Simulation summary

compound, symmetry, theory, remark, energy of mixing from In2Te3 and Sb2Te3 in the R-3m structure [meV/atom]
InSbTe3, "P2/m, No. 10", LDA, doubtful: it includes the strain energy of another functional's geometry, 0.055